Computed values

Y2CrN (R-3m, rhombohedral) was studied in GGA-PBEsol, where its longitudinal speed of sound in a polycrystal equals 4.584 km/s, its transverse speed of sound in a polycrystal equals 2.822 km/s and its elastic Debye temperature equals 348.7 K.

Zr4BN3 (Pm-3m, cubic) was studied in PET-OMAD-S (machine-learned potential), where its longitudinal speed of sound in a polycrystal equals 7.586 km/s, its transverse speed of sound in a polycrystal equals 4.491 km/s and its elastic Debye temperature equals 641.3 K.

Ru4ZrGe3 (Im-3m, cubic) was studied in HSE06, where its longitudinal speed of sound in a polycrystal equals 6.026 km/s, its transverse speed of sound in a polycrystal equals 3.139 km/s and its elastic Debye temperature equals 432.2 K.

Within GGA-PBEsol, Y3Zn2 (Cmmm, orthorhombic) is found to have a longitudinal speed of sound in a polycrystal of 3.777 km/s, a transverse speed of sound in a polycrystal of 1.905 km/s and an elastic Debye temperature of 219.2 K.

Within GGA-PBEsol, LaCu4In (F-43m, cubic) is found to have a longitudinal speed of sound in a polycrystal of 4.288 km/s, a transverse speed of sound in a polycrystal of 2.143 km/s and an elastic Debye temperature of 283.0 K.

Y2PdPtAu2Ag2 (C222, orthorhombic) was studied in r²SCAN, where its longitudinal speed of sound in a polycrystal equals 3.676 km/s, its transverse speed of sound in a polycrystal equals 1.690 km/s and its elastic Debye temperature equals 213.5 K.

Within PET-MAD-S 1.6 (machine-learned potential), ScAlF6 (Fm-3m) is found to have a longitudinal speed of sound in a polycrystal of 8.121 km/s, a transverse speed of sound in a polycrystal of 4.457 km/s and an elastic Debye temperature of 614.7 K.

Within HSE06, Ti2NbAl9 (Fmmm, orthorhombic) is found to have a longitudinal speed of sound in a polycrystal of 8.286 km/s, a transverse speed of sound in a polycrystal of 5.237 km/s and an elastic Debye temperature of 685.3 K.

BaSrAl4S4Se4 (C222) was studied in HSE12s, where its longitudinal speed of sound in a polycrystal equals 4.170 km/s, its transverse speed of sound in a polycrystal equals 2.394 km/s and its elastic Debye temperature equals 265.7 K.

Cs2PdH6 (Fm-3m) was studied in MACE-MPA-0 (machine-learned potential), where its longitudinal speed of sound in a polycrystal equals 3.079 km/s, its transverse speed of sound in a polycrystal equals 1.632 km/s and its elastic Debye temperature equals 199.8 K.

Ba2Mg2TeSe3 (Pm, monoclinic) was studied in GGA-PBEsol, where its longitudinal speed of sound in a polycrystal equals 3.834 km/s, its transverse speed of sound in a polycrystal equals 2.094 km/s and its elastic Debye temperature equals 228.3 K.

Within GGA-PBEsol, NiPtTe10 (C2/m) is found to have a longitudinal speed of sound in a polycrystal of 3.130 km/s, a transverse speed of sound in a polycrystal of 1.750 km/s and an elastic Debye temperature of 192.1 K.

Within GGA-PBEsol, YScInGaN4 (Pm, monoclinic) is found to have a longitudinal speed of sound in a polycrystal of 5.946 km/s, a transverse speed of sound in a polycrystal of 2.689 km/s and an elastic Debye temperature of 368.9 K.

Within PET-OMAD-S (machine-learned potential), RhZnSn (F-43m) is found to have a longitudinal speed of sound in a polycrystal of 3.962 km/s, a transverse speed of sound in a polycrystal of 1.475 km/s and an elastic Debye temperature of 188.7 K.

Within PET-OMat-S (machine-learned potential), LaPdSb (F-43m, cubic) is found to have a longitudinal speed of sound in a polycrystal of 4.014 km/s, a transverse speed of sound in a polycrystal of 2.157 km/s and an elastic Debye temperature of 239.6 K.

Within GGA-PBEsol, Sr2Ni3 (Immm, orthorhombic) is found to have a longitudinal speed of sound in a polycrystal of 4.052 km/s, a transverse speed of sound in a polycrystal of 2.193 km/s and an elastic Debye temperature of 270.9 K.

Within GGA-PBEsol, Mg2Be4SeS5 (P1, triclinic) is found to have a longitudinal speed of sound in a polycrystal of 6.999 km/s, a transverse speed of sound in a polycrystal of 3.809 km/s and an elastic Debye temperature of 491.1 K.

Within PET-OMat-S (machine-learned potential), LiHfIrGe (F-43m) is found to have a longitudinal speed of sound in a polycrystal of 4.473 km/s, a transverse speed of sound in a polycrystal of 2.365 km/s and an elastic Debye temperature of 317.2 K.

Within GGA-PBEsol, HfTi2N2 (Immm, orthorhombic) is found to have a longitudinal speed of sound in a polycrystal of 6.963 km/s, a transverse speed of sound in a polycrystal of 4.131 km/s and an elastic Debye temperature of 593.6 K.

Within GGA-PBEsol, HfTaPt10 (C2/m, monoclinic) is found to have a longitudinal speed of sound in a polycrystal of 4.387 km/s, a transverse speed of sound in a polycrystal of 2.152 km/s and an elastic Debye temperature of 288.9 K.

Within SevenNet-0 (machine-learned potential), AuCu4In (F-43m, cubic) is found to have a longitudinal speed of sound in a polycrystal of 3.740 km/s, a transverse speed of sound in a polycrystal of 1.449 km/s and an elastic Debye temperature of 201.0 K.

Within GGA-PBEsol, Ba5CaSr3Mg3 (Cmm2, orthorhombic) is found to have a longitudinal speed of sound in a polycrystal of 2.774 km/s, a transverse speed of sound in a polycrystal of 1.613 km/s and an elastic Debye temperature of 148.9 K.

Within GGA-PBEsol, Hf2InN (R3m, rhombohedral) is found to have a longitudinal speed of sound in a polycrystal of 4.821 km/s, a transverse speed of sound in a polycrystal of 2.821 km/s and an elastic Debye temperature of 366.4 K.

Within GGA-PBEsol, Ba2Al3Sn (Pmm2, orthorhombic) is found to have a longitudinal speed of sound in a polycrystal of 4.401 km/s, a transverse speed of sound in a polycrystal of 2.702 km/s and an elastic Debye temperature of 283.1 K.

CsRb3Au2HCl (Pm, monoclinic) was studied in HISS, where its longitudinal speed of sound in a polycrystal equals 2.050 km/s, its transverse speed of sound in a polycrystal equals 1.140 km/s and its elastic Debye temperature equals 111.1 K.

Within PET-MAD-S 1.6 (machine-learned potential), Ba2AgAs (Fm-3m, cubic) is found to have a longitudinal speed of sound in a polycrystal of 3.135 km/s, a transverse speed of sound in a polycrystal of 1.672 km/s and an elastic Debye temperature of 173.7 K.

Within PET-OMAD-S (machine-learned potential), ScCu4In (F-43m, cubic) is found to have a longitudinal speed of sound in a polycrystal of 4.973 km/s, a transverse speed of sound in a polycrystal of 2.728 km/s and an elastic Debye temperature of 374.4 K.

Within GGA-PBEsol, BaCa3Be2N4 (Amm2, orthorhombic) is found to have a longitudinal speed of sound in a polycrystal of 5.710 km/s, a transverse speed of sound in a polycrystal of 2.802 km/s and an elastic Debye temperature of 373.9 K.

Within SevenNet-0 (machine-learned potential), Nb2WMo (Fm-3m, cubic) is found to have a longitudinal speed of sound in a polycrystal of 5.018 km/s, a transverse speed of sound in a polycrystal of 1.812 km/s and an elastic Debye temperature of 238.2 K.

Within GGA-PBEsol, LaFe2Si (R-3m, rhombohedral) is found to have a longitudinal speed of sound in a polycrystal of 5.168 km/s, a transverse speed of sound in a polycrystal of 2.668 km/s and an elastic Debye temperature of 340.8 K.

Within GGA-PBEsol, Lu4Pd3PtP4 (Fmm2, orthorhombic) is found to have a longitudinal speed of sound in a polycrystal of 4.335 km/s, a transverse speed of sound in a polycrystal of 2.145 km/s and an elastic Debye temperature of 275.7 K.

MgCdSi2S6 (R3, rhombohedral) was studied in GGA-PBEsol, where its longitudinal speed of sound in a polycrystal equals 6.121 km/s, its transverse speed of sound in a polycrystal equals 3.164 km/s and its elastic Debye temperature equals 401.5 K.